At the DFT-PBEsol level, a neutral Ag vacancy defect in cubic Ag4PdSr (No. 216) (supercell size: 24 atoms) shows a density of states within about 0.4 eV of the Fermi level of 0.308 states/eV per atom. According to DFT-PBEsol, Pt substituting for Au (next to 3 Bi, 2 In and 3 Sn) in Au5In5Sn2Bi3 (R3m) (20% Pt) has a density of states within about 0.4 eV of the Fermi level of 0.407 states/eV per atom. According to DFT-PBEsol, substitutional Nb in 2H-Ag (1/36 substitution) (remark: doubtful) has a density of states within about 0.4 eV of the Fermi level of 0.387 states/eV per atom. According to DFT-r2SCAN, a neutral Al vacancy defect in hexagonal AlMg3B8 (No. 191) (supercell size: 48 atoms) has a density of states within about 0.4 eV of the Fermi level of 0.206 states/eV per atom. At the DFT-PBEsol level, monoclinic NbMoWC3 (No. 6) (remark: doubtful: it relaxed to a cell whose proportions differ from the given one's by over 8%) shows a density of states within about 0.4 eV of the Fermi level of 0.455 states/eV per atom, a shear modulus (Hill average) of 206.4 GPa, a Young's modulus (Hill average) of 517.8 GPa, a Poisson's ratio (Hill average) of 0.255, a longitudinal speed of sound in a polycrystal of 7.654 km/s and a transverse speed of sound in a polycrystal of 4.392 km/s. According to DFT-PBEsol, orthorhombic Pt2Co4MoTa (No. 38) has a density of states within about 0.4 eV of the Fermi level of 0.863 states/eV per atom, a spin polarisation near the Fermi level of -7.72 % and a largest spin moment on one atom of 0.389 μB. At the DFT-HSE06 level, a neutral Hf-on-Zr antisite (15-fold site) in Hf3Zr7Ga3Sb3 (P-62m) (32-atom cell) shows a density of states within about 0.4 eV of the Fermi level of 0.431 states/eV per atom. At the DFT-HSE06 level, a neutral In vacancy defect (next to 2 In, 6 Ni and 1 Sn) in orthorhombic SnInNi2 (No. 25) (supercell size: 24 atoms) shows a density of states within about 0.4 eV of the Fermi level of 0.406 states/eV per atom. At the DFT-HSE06 level, monoclinic Rh4WV (No. 10) shows a density of states within about 0.4 eV of the Fermi level of 0.636 states/eV per atom. According to DFT-r2SCAN, monoclinic ordered Hf2.5Zr1.5PtCu (No. 8) has a density of states within about 0.4 eV of the Fermi level of 0.636 states/eV per atom and an energy of mixing from Hf4PtCu and Zr4PtCu in the Cmmm structure of 2.079 meV/atom. According to HISS, a neutral Mn vacancy defect in rhombohedral Rh3MnCa2 (No. 166) (supercell size: 36 atoms) has a density of states within about 0.4 eV of the Fermi level of 0.295 states/eV per atom, a spin polarisation near the Fermi level of 9.88 %, a net spin moment of the cell of 3.474 μB and a largest spin moment on one atom of 4.205 μB. At the DFT-PBEsol level, orthorhombic ordered Zr1.5Ti0.5Ge (No. 42) shows a density of states within about 0.4 eV of the Fermi level of 0.643 states/eV per atom and an energy of mixing from Zr2Ge and Ti2Ge in the I4/mcm structure of 29.99 meV/atom. At the DFT-HSE06 level, tetragonal RhMnAsO (No. 129) shows a density of states within about 0.4 eV of the Fermi level of 0.162 states/eV per atom and a largest spin moment on one atom of 4.076 μB. According to WC, tetragonal AgV2Zr3 (No. 123) has a density of states within about 0.4 eV of the Fermi level of 1.385 states/eV per atom. At the r²SCAN+SOC level, Zr substituting for Ti (next to 1 C and 5 N) in Ti3HfCN3 (Amm2) (16.7% Zr) shows a density of states within about 0.4 eV of the Fermi level of 0.341 states/eV per atom. According to DFT-PBEsol, orthorhombic CuAgSbS4 (No. 74) has a density of states within about 0.4 eV of the Fermi level of 0.406 states/eV per atom. At the OFR2 level, orthorhombic RuSb (No. 62) shows a density of states within about 0.4 eV of the Fermi level of 0.870 states/eV per atom. At the DFT-PBEsol level, a neutral C vacancy (site 5 of 5) in Ti2Zr2MoC5 (R3m) (40-atom cell) (remark: doubtful: the average over energy may be far from the value at the Fermi level itself, and can even change the other way) shows a density of states within about 0.4 eV of the Fermi level of 0.255 states/eV per atom. At the DFT-r2SCAN level, Cd incorporated on the Al sublattice (site 1 of 5) in tetragonal Al7La2Mg (No. 115) (1/28 substitution) shows a density of states within about 0.4 eV of the Fermi level of 0.427 states/eV per atom. At the DFT-r2SCAN level, Zn incorporated on the Al sublattice in tetragonal AlWTa2 (No. 123) (1/8 substitution) shows a density of states within about 0.4 eV of the Fermi level of 0.517 states/eV per atom. At the r²SCAN+rVV10 level, monoclinic Sn6Cu2Au3Co (No. 12) shows a density of states within about 0.4 eV of the Fermi level of 0.371 states/eV per atom. At the HSEsol level, Zr3TaWC5 (R3m) shows a density of states within about 0.4 eV of the Fermi level of 0.210 states/eV per atom. At the N12 level, Ir substituting for Ta in α-Ta2C (P-3m1) (16.7% Ir) shows a density of states within about 0.4 eV of the Fermi level of 0.444 states/eV per atom. According to r²SCAN+D3(BJ), Sb incorporated on the Te sublattice in trigonal ordered SnS1.5Te0.5 (No. 156) (1/4 substitution) has a density of states within about 0.4 eV of the Fermi level of 0.233 states/eV per atom.